Q: What does LDA give for SrLi3 in #221 (remark: doubtful: the cell and its end members may not have kept one structure)?
A: The mixing energy relative to Sr and Li in the Fm-3m structure is 123.7 meV atom⁻¹.